Computed values

Formula; Symmetry; Case; Functional; Result
CaAl₃Zn; I4mm, tetragonal; -; SevenNet-0 (machine-learned potential); "shear modulus (Hill average) 18.78 GPa; Young's modulus (Hill average) 50.92 GPa; elastic constant C11 73.93 GPa; elastic constant C12 43.02 GPa; elastic constant C13 51.61 GPa; elastic constant C33 98.48 GPa"
ScGaAlN₃; P3m1, trigonal; ε_[11̄00] = +0.5%, uniaxial; WC; calculated band gap 1.26 eV